First-principles data

formula	case	functional	remark	Bader atomic charge q(Si) in the electronic ground state [e]	Bader charge of Si with the core hole (hole charge included) [e]
bare β-Si3N4(0001)	surface Si atom (bonded to 3 N, and to C of the adsorbate; 0.2 Å below the adsorbate-free surface's top heavy atom) beside reacted HfCp(NMe2)3 (split into C11H22HfN3 (on N and Si) and H (on N)), coverage 0.67 per nm²	r2SCAN on r2SCAN+rVV10 geometries	the surface is metastable, as it has a lower form; other products may be lower	3.00	2.76